First-principles data

Task: estimate the r2SCAN result for Pb8Zn(BO3)6 (space group R-3, No. 148) (evaluated at temperature T = 300 K).
Answer: frequency below which heat is carried (50%) 24 cm-1 and frequency below which heat is carried (90%) 191 cm-1